DFT results

PBE predicts that the (010) face of magnesium zinc oxide (Mg2ZnO3) (#12) (9.1 Å film) has an E_surf of 1.8 J m⁻².
PBEsol predicts that the (11-20) surface of HgZnS2 (P3m1) (7.9 Å film) has an E_surf of 0.3 J m⁻².
SevenNet-0 (machine-learned potential) predicts that the (11-20) surface of Mg2CdZnO4 (R-3m) (7.7 Å film) has an E_surf of 1.5 J m⁻².
PBEsol gives the (11-20) surface of In2AsSb (P3m1) (4.4 Å film) an E_surf of 0.4 J m⁻².